Calculated properties

According to optB88-vdW on rev-vdW-DF2 geometries, an ordered monolayer of the phosphonic acid C11H26NO3P (R-PO(OH)2 → RPO3H* + ½ H2, R = 11-aminoundecyl) on (111) face of bare nickel (coverage 3.85 molecules nm⁻², 1 per surface cell) (remark: not checked against measurements; uncertain by about 0.2 μB) has a change in the ferromagnetic slab's spin moment on coating of 0.2 μB per molecule.